Computed values

C₁₂H₁₈MoN₄O₄ (Cc, monoclinic) was studied in r2SCAN+rVV10, where its electron effective mass for density of states calculations equals 23 m_e, its Nc at 300 K equals 2.7e+21 cm⁻³, its splitting between the lowest and second-lowest conduction bands equals 0.00 eV, its hole mass equals 6.0 m_e, its hole density-of-states effective mass equals 10 m_e and its VB effective density of states at 300 K equals 8.2e+20 cm⁻³.